Computed values

With r2SCAN meta-GGA, we obtain for a Mo4W2Nb3(10-10) slab in P-3m1, no. 164 (11.7 Å film) a specific surface energy of 3.25 J/m2.